DFT results

| Crystal | Symmetry | Theory | Net magnetic moment [μB/atom] |
|---|---|---|---|
| Cu2Ga2W3MoO16 | P1 | hybrid DFT (HSE06) | 0.0 |